DFT results

[HISS] Co2Pd3Ni3 (Cm), Al substituting for Pd (next to 4 Co, 5 Ni and 3 Pd), 1 in 9 (remark: doubtful: the cells may be in different spin or electronic states, so their differences needn't come from the stated change): N(E) within ~0.4 eV of E_F = 0.266 states/eV per atom, spin polarisation of the electronic states near the Fermi level = -18.49 %, total magnetization of the cell = 21.06 Bohr magnetons, maximum atom-resolved spin moment = 2.062 Bohr magnetons
[OFR2] cubic V₃Fe (Pm3̄n), Al substituting for Fe, 1-in-8 replacement: N(E) within ~0.4 eV of E_F = 0.876 states/eV per atom
[r2SCAN+rVV10] triclinic CoPd₂Sb₈ (P1̄): N(E) within ~0.4 eV of E_F = 0.400 states/eV per atom
[r2SCAN+rVV10] orthorhombic ordered V₃W₀.₅Mo₀.₅ (Amm2), Fe substituting for Mo, 1-in-4 replacement: N(E) within ~0.4 eV of E_F = 1.167 states/eV per atom
[DFT (PBEsol)] tetragonal YbCuAs₂ (P4/nmm), Ge substituting for As (8-fold site), 1-in-16 replacement: N(E) within ~0.4 eV of E_F = 2.134 states/eV per atom
[AM05] Sc2Rh5B2Si (P4/mbm), Bi substituting for Si, 1 in 4: N(E) within ~0.4 eV of E_F = 0.272 states/eV per atom
[HSE06 hybrid DFT] triclinic Rh₂Cu₅ (P1̄), Zn substituting for Cu (next to 8 Cu and 4 Rh), 1-in-20 replacement: N(E) within ~0.4 eV of E_F = 0.497 states/eV per atom
[optB88-vdW] Ru3IrNiAl5 (P4mm): N(E) within ~0.4 eV of E_F = 0.493 states/eV per atom
[DFT (PBEsol)] cubic NbRhNi₄ (F4̄3m), neutral Nb vacancy, 24-atom supercell: N(E) within ~0.4 eV of E_F = 1.548 states/eV per atom, maximum atom-resolved spin moment = 0.006 Bohr magnetons, spin polarisation of the electronic states near the Fermi level = -6.56 %
[TM] hexagonal CaMgAl (P6̄2m): N(E) within ~0.4 eV of E_F = 0.524 states/eV per atom
[rev-vdW-DF2] hexagonal tantalum diboride, Al substituting for Ta, with 25% aluminum: N(E) within ~0.4 eV of E_F = 0.274 states/eV per atom
[r2SCAN+SOC] tetragonal Be₁₂Mo (I4/mmm): N(E) within ~0.4 eV of E_F = 0.150 states/eV per atom